WZnAl$_{2}$ in I4/mmm; PET-OMAD-S (machine-learned potential); volume: 14.5 Å³ per atom
Sc$_{6}$AlGaO in P4$_{2}$/mmc; DFT (PBEsol); volume: 18.3 Å³ per atom